Computed values

1. SiH3Br (space group Cmc21), at 1 GPa: MACE-MPA-0+D3(BJ) (machine-learned potential) minimum optical phonon frequency ω_min at the Γ point (imaginary modes negative) 61.28 cm⁻¹
2. Sn7GeAs8Se8 (space group P2), at 4 GPa: r2SCAN+D3(BJ) calculated bandgap 1.15 eV
3. TiIrMgAl (space group F-43m): PET-OMat-S (machine-learned potential) E_form -0.65 eV per atom
4. MnAu5 (space group P-62m), at 3 GPa: DFT (r2SCAN) net magnetic moment μ 0.74 μB per atom
5. Ag4Li2InGa (space group P4/mmm): DFT (PBEsol) compression modulus 79 GPa
6. ZnInAlS4 (space group I-4), under biaxial strain of -3% in the (100) plane: DFT (PBEsol) average volume per atom 21.4 Å³/atom
7. AgCuCdSnS4 (space group I-4): DFT (PBEsol) average volume per atom 22.2 Å³/atom
8. TiTaSb (space group I4/mmm): SevenNet-0 (machine-learned potential) E_form -0.31 eV per atom